DFT-PBE gives ordered Cd0.5Zn0.5O [R3m, No. 160] (+2% uniaxial strain along [0001]) a lowest ω_opt(Γ) (< 0 if imaginary) of 65.14 cm-1.
MACE-MPA-0 (machine-learned potential) gives NaLiBi2O6 [R3, No. 146] a lowest ω_opt(Γ) (< 0 if imaginary) of 87.38 cm-1.
DFT-PBEsol predicts that ordered Ga0.5Al0.5P [P3m1, No. 156] (on the lattice of GaAlAs2) has a lowest ω_opt(Γ) (< 0 if imaginary) of 99.66 cm-1.
PBE+D3(BJ) gives ordered In0.5Ga0.5Se [P-3m1, No. 164] a lowest ω_opt(Γ) (< 0 if imaginary) of 17.80 cm-1.
SevenNet-l3i5 (machine-learned potential) gives TaNbVSi6 [P2, No. 3] a lowest ω_opt(Γ) (< 0 if imaginary) of 105.3 cm-1.
PBE+D3(BJ)-ATM gives Y2InN3 [P-3m1] (at 5 GPa) a lowest ω_opt(Γ) (< 0 if imaginary) of 103.4 cm-1 and a mean clamped-ion dielectric constant of 8.928.
DFT-PBE gives anatase (TiO2) (+3% biaxial strain in the (001) plane, other dimensions held) a lowest ω_opt(Γ) (< 0 if imaginary) of -123.1 cm-1, a mean clamped-ion dielectric constant of 6.782, a polarization-averaged long-wavelength refractive index of 2.604 and a birefringence Δn (n_e − n_o) of -0.056. Measurements on unstrained TiO2 (anatase, I41/amd) find an electronic permittivity of 6.25 (single crystal, from square of refractive index), a refractive index of 2.5 (visible light, approximate average value) and a size of the birefringence of 0.073 (at 589 nm).
PBEsol+D3 gives Ga2TeSe [P3m1] a lowest ω_opt(Γ) (< 0 if imaginary) of 20.64 cm-1.
PET-MAD-S 1.6 (machine-learned potential) predicts that GaAl2As3 [P3m1, No. 156] has a lowest ω_opt(Γ) (< 0 if imaginary) of 63.05 cm-1.
DFT-r2SCAN gives a sheet of InSe (+1% biaxial strain in its plane) a lowest ω_opt(Γ) (< 0 if imaginary) of 66.22 cm-1.
DFT-PBE gives Cu2InGaO4 [P-6m2, No. 187] a lowest ω_opt(Γ) (< 0 if imaginary) of 27.17 cm-1.
SevenNet-0+D3(BJ) (machine-learned potential) gives CdHgSTe [P3m1] (+1% uniaxial strain along [0001]) a lowest ω_opt(Γ) (< 0 if imaginary) of 22.38 cm-1.
PET-OMAD-S (machine-learned potential) gives CuGe4Se3Te2 [R3m] a lowest ω_opt(Γ) (< 0 if imaginary) of 24.38 cm-1.
DFT-PBE gives AlB2-type ScB2 (-1% uniaxial strain along [1-100]) a lowest ω_opt(Γ) (< 0 if imaginary) of 413.9 cm-1.
PET-MAD-S 1.6 (machine-learned potential) gives Pb3C2Ge [I-4m2] a lowest ω_opt(Γ) (< 0 if imaginary) of 42.61 cm-1.
DFT-PBE predicts that CuO [P42/mmc] (on the lattice of AgO) has a lowest ω_opt(Γ) (< 0 if imaginary) of 105.2 cm-1.
DFT (LDA) gives ordered AlTe0.5Se0.5 [R3m, No. 160] a lowest ω_opt(Γ) (< 0 if imaginary) of 54.65 cm-1.
SCC-DFTB (tight binding) predicts that 2H-Ag (+0.5% uniaxial strain along [0001]) has a lowest ω_opt(Γ) (< 0 if imaginary) of 39.27 cm-1.
DFT-r2SCAN gives Si3C [R3m, No. 160] (-3% uniaxial strain along [0001]) a lowest ω_opt(Γ) (< 0 if imaginary) of 151.6 cm-1.
PET-OMat-S+D3(BJ) (machine-learned potential) predicts that HfZrSnSe6 [P3m1] has a lowest ω_opt(Γ) (< 0 if imaginary) of 21.12 cm-1.
DFT-PBEsol gives HgS [P63mc] a lowest ω_opt(Γ) (< 0 if imaginary) of 22.44 cm-1.
MEAM (force field) gives Fe2CoMn [R-3m] a lowest ω_opt(Γ) (< 0 if imaginary) of 80.62 cm-1.
PET-OMAD-S (machine-learned potential) predicts that CaMgW2O8 [I-4] has a lowest ω_opt(Γ) (< 0 if imaginary) of 72.60 cm-1.
MACE-MPA-0 (machine-learned potential) predicts that AgRuOS [R3m, No. 160] has a lowest ω_opt(Γ) (< 0 if imaginary) of -74.40 cm-1.
DFT-PBEsol predicts that Mg3ZnO4 [P4/mmm] (at 10 GPa) has a lowest ω_opt(Γ) (< 0 if imaginary) of 152.0 cm-1 and a mean clamped-ion dielectric constant of 3.569.
PBE+D4 gives ordered Cd0.25Zn0.75Se [Amm2, No. 38] a lowest ω_opt(Γ) (< 0 if imaginary) of -42.79 cm-1.
DFT-PBEsol gives AgCu2Sn [F-43m, No. 216] a lowest ω_opt(Γ) (< 0 if imaginary) of 102.5 cm-1.
DFT-r2SCAN predicts that YRh2Si2 [I4/mmm] has a lowest ω_opt(Γ) (< 0 if imaginary) of 136.4 cm-1.
MS2 gives wurtzite GaAs [P63mc] a lowest ω_opt(Γ) (< 0 if imaginary) of 54.75 cm-1.
PET-OMat-S (machine-learned potential) gives NbTaCr2N2 [P4mm, No. 99] a lowest ω_opt(Γ) (< 0 if imaginary) of 114.7 cm-1.
PET-MAD-S 1.6+D3(BJ) (machine-learned potential) predicts that Y2Sc3Ga2N7 [Imm2, No. 44] has a lowest ω_opt(Γ) (< 0 if imaginary) of -140.4 cm-1.
MACE-MPA-0 (machine-learned potential) gives LiBiPb2O6 [R3, No. 146] a lowest ω_opt(Γ) (< 0 if imaginary) of 93.15 cm-1.